DFT results

When a rearranged form of bare monoclinic HfO2(001), after replacing 8.5 O per nm² by S (1.05 nm^2 surface supercell) is calculated with r2SCAN+rVV10 (remark: a rebuilt layer, which a real surface needn't reach), the number of cleaved back bonds in the supercell is 1.

We ran LAK on r2SCAN geometries on an O atom (bonded to 2 Ga and 1 Zn; 3.77 Å from the defect) at an O vacancy (charge +2; the missing O was bonded to 1 In, 1 Ga and 1 Zn; nearest metals Zn at 2.0 Å, In at 2.3 Å, Ga at 2.9 Å, Zn at 3.2 Å and Ga at 3.3 Å) in low-density amorphous structure of InGaZnO$_{4}$ at 4.75 grams per cubic centimetre (remark: such values missed their lab check; a learned potential made the glass) and found that its electric quadrupole coupling constant C_Q of the O-17 nucleus is 5.17 MHz.

We ran rev-vdW-DF2 on NH$_{3}$* + F* -> NH$_{2}$* + HF* on Al/Rh-terminated RhAl (110) and found that its r(N···H) of the scissile bond in the transition structure is 1.83 Å, its transition-state H–F distance for the bond being formed is 0.99 Å, its absolute value of the transition-state imaginary frequency, frozen slab is 65 cm⁻¹, its total net Bader charge of the adsorbed species in the TS geometry is -0.80 e and its ΔE$_{ZPE}$‡ for the forward reaction is -0.09 eV.

When the reaction AlH3(N(CH3)3)* → AlH2(N(CH3)3)* + H* on Ru(0001) precovered with 13.8 Al per nm² (1.02 nm² cell) is calculated with harmonic transition-state theory on RPBE//rev-vdW-DF2 (remark: an adsorbed state may be short-lived; the surface itself rearranges; no saddle, as the path falls straight to the products; may be too fast, as any rise to the separated fragments isn't counted; further bonds break past the saddle), the log10 of the forward rate constant in s⁻¹ at 200 °C is 12.1, the log10 of the forward rate constant in s⁻¹ at 300 °C is 12.3 and the log10 of the forward rate constant in s⁻¹ at 400 °C is 12.4.

When Cr replacing Si (Cr$_\text{Si}$) in 4H-SiC (Wyckoff 2b site, 4-fold coordinated by C, mean neighbour distance 1.89 Å) is calculated with r2SCAN meta-GGA, the Bader charge on Cr for defect charge state q = +2 is 1.50 e, the Bader charge on Cr for defect charge state q = +1 is 1.48 e, the Bader charge on Cr for defect charge state q = 0 is 1.43 e and the Bader charge on Cr for defect charge state q = -1 is 1.35 e.

We ran r2SCAN+rVV10 on the reaction Si(SiH3)4(g) → Si(SiH3)3* + SiH3* (dissociative adsorption) at the two atoms of one dimer (bare Si and bare Si) on (2×1)-reconstructed Si(001) slab with the remaining surface sites capped by Cl atoms (slab area 2.36 nm² per cell) (remark: this method missed its lab check on barriers) and found that its forward barrier from the adsorbed state is 1.16 eV, its saddle-point energy relative to the reactant asymptote is 0.02 eV, its activation energy of the backward reaction is 2.04 eV and its overall barrier E$_{b}$ (biggest climb from any state to a downstream state in the energy diagram) is 1.16 eV.

When the reaction Ni(Cp)* + O* → Ni(cyclo[CCHCHCHCH])* + OH* on Ni(111) is calculated with rev-vdW-DF2 (remark: this method missed its lab check), the activation energy relative to the separately adsorbed reactants is 1.46 eV.

We ran harmonic transition-state theory on rev-vdW-DF2 on the reaction Ta((CH3)3CN)N* → TaN* + (CH3)3CN* on N-terminated ε-TaN(10-11) (remark: this method missed its lab check on barriers; no saddle, and the path may rise further) and found that its log10 of the forward rate constant in s⁻¹ at 200 °C is -0.3, its log10 of the forward rate constant in s⁻¹ at 300 °C is 1.9, its log10 of the forward rate constant in s⁻¹ at 400 °C is 3.4 and its common logarithm of the rate constant of the back reaction in s⁻¹ per site, at 300 °C and unit coverages is 0.7.

When an O atom (bonded to 1 Ga and 2 Zn; 2.94 Å from the defect) at an O vacancy holding one H (charge -1; as H on metal; the missing O was bonded to 4 Zn; nearest metals Zn at 1.8 Å, Zn at 1.8 Å, Zn at 2.2 Å, Zn at 2.7 Å and Zn at 3.3 Å) in amorphous Ga-Zn oxide (Ga:Zn = 1:5) is calculated with LAK on r2SCAN geometries (remark: such values missed their lab check; a learned potential made the glass; metals trap two of the electrons, and in HSE06 such forms are almost never as stable as charge +1), the electric quadrupole coupling constant C_Q of the O-17 nucleus is 4.52 MHz.

We ran B3LYP-D4/C-PCM with 12 explicit outer waters on aqueous [Ir(NH3)3(H2O)3]³⁺ (octahedral, singlet) and found that its Ir–NH₃ distance (mean) is 2.065 Å, its mean Ir–O(H2O) bond length is 2.110 Å, its H-bond count with outer waters (solute as donor) is 12 and its count of accepted hydrogen bonds from outer-sphere water is 1.

We ran GGA-PBEsol on rock salt AlN with Zn on 6.25% of the cation sites and compensating vacancies on 2.08% of the N sites (stress-free, one quasi-random Al45Zn3N47 cell) (remark: the same calculation in HSE06 missed its lab check) and found that its calculated electronic band gap (counting any defect levels) is 0.82 eV.

We ran GGA-PBEsol on a single Ag adatom on Cu(100) (remark: the same calculation in r2SCAN+rVV10 missed its lab check on barriers) and found that its surface migration energy by the hopping mechanism, easiest direction is 0.457 eV.

We ran r2SCAN meta-GGA on D022 VNi$_{3}$ and found that its lattice parameter a is 3.489 Å and its c-axis length is 7.1316 Å. When it is measured, a = 3.55 Å (TiAl3 type (DO22)).

When wurtzite AlN with La on 16.7% of the cation sites ((0001) film at 0% biaxial strain, one quasi-random Al40La8N48 cell) is calculated with r2SCAN+rVV10, the (Z*$_{11}$ + Z*$_{22}$)/2 of Al, mean, with axis 3 along c is 2.60 e, the average cc component of the Born effective charge tensor of Al is 2.72 e, the (Z*$_{11}$ + Z*$_{22}$)/2 of La, mean, with axis 3 along c is 3.82 e, the average cc component of the Born effective charge tensor of La is 3.98 e, the (Z*$_{11}$ + Z*$_{22}$)/2 of N, mean, with axis 3 along c is -2.80 e and the average cc component of the Born effective charge tensor of N is -2.93 e.

We ran harmonic transition-state theory on rev-vdW-DF2 on the reaction HI* → H* + I* on Al-terminated θ-CuAl2(001) precovered with 10.9 F per nm² (1.46 nm² cell) (remark: this method missed its lab check on clean surfaces' barriers; the surface itself rearranges; the layer has a lower arrangement that the search missed; counts from the reactant's rearranged layer; the top may be too high, as its layer is in a higher form than the reactant's; the search may have missed a lower arrangement of the layer; may include a further rebuilding of the surface; only an estimate, as no saddle converged) and found that its common logarithm of the rate constant of the back reaction in s⁻¹ per site, at 300 °C and unit coverages is -4.3.

We ran r2SCAN meta-GGA on interstitial H next to interstitial H in alpha-SnO (P4/nmm) (charge 0) (remark: such values missed their lab check) and found that its initial-state O 1s BE shift vs. the perfect crystal (avg. of 4 atoms, 2.5 Å from defect center) is -0.07 eV and its initial-state O 1s BE shift vs. the perfect crystal (avg. of 4 atoms, 4.2 Å from defect center) is -0.03 eV.